Computed values

Within LAK on r²SCAN geometries, an O atom (bonded to 2 In, 1 Ga and 1 Zn; 3.47 Å from the defect) at an O vacancy holding two H (charge +2; as one H on metal and a hydroxyl; the missing O was bonded to 3 In and 1 Ga; nearest metals Ga at 1.9 Å, In at 2.3 Å, In at 2.4 Å, In at 2.6 Å and In at 3.5 Å) in InGaZnO$_4$ in a low-density amorphous state at 5.53 g/cm³ (remark: such values missed their lab check; a learned potential made the glass; includes a lasting rearrangement of the glass) is found to have a ¹⁷O C_Q of 3.50 MHz. An O atom (bonded to 2 In and 1 Ga at 1.94 to 2.22 Å) in amorphous oxide with a metal composition of In:Ga:Zn = 2:1:1 (pristine structure from quench run 6) was studied in r2SCAN (remark: such values missed their lab check; a learned potential made the glass), where its ¹⁷O C_Q equals 2.92 MHz and its quadrupole asymmetry parameter η equals 0.76. An O atom (bonded to 3 Ga; 2.70 Å from the defect) at an O vacancy holding one H (charge -1; as H on metal; the missing O was bonded to 2 In and 1 Ga; nearest metals Ga at 1.8 Å, In at 2.2 Å, In at 2.4 Å, Ga at 3.4 Å and Zn at 3.5 Å) in amorphous oxide with a metal composition of In:Ga:Zn = 3:1:2 was studied in LAK on r²SCAN geometries (remark: such values missed their lab check; a learned potential made the glass; it may ionize in a larger cell; metals trap two of the electrons, and in HSE06 such forms are almost never as stable as charge +1), where its ¹⁷O C_Q equals 5.40 MHz.